Computed values

Formula	Symmetry	Method	Result
Zr4CO	#10	DFT-PBEsol	lowest zone-centre optic mode frequency (negative when imaginary) 113.0 1/cm
NaAlSnSe4	#82	DFT (LDA)	electron band mass 0.26 mₑ